formula, case, functional, remark, "log10(net TOF / s⁻¹) at 150 °C, without competing reactions", "log10(net TOF / s⁻¹) at 250 °C, without competing reactions", "log10(net TOF / s⁻¹) at 350 °C, without competing reactions"
a-HfO2 slab with 6.7 surface OH per nm², "reaction [C6H6N]* + GaMe3 → Me* + [C6H6N]GaMe2 (GaMe3 = trimethylgallium) at a full inhibitor layer of aniline (bound by aniline + OH* → C6H6N* + H2O; 4.2 per nm²), 1.19 nm² cell, gas at 10 Pa", transition-state theory on ωB97M-V//r2SCAN+rVV10, "not checked against measurements; from a constrained structure, not a true saddle; one patch of a glass that a learned potential made; with estimated vibrations", -16.8, -14.4, -12.7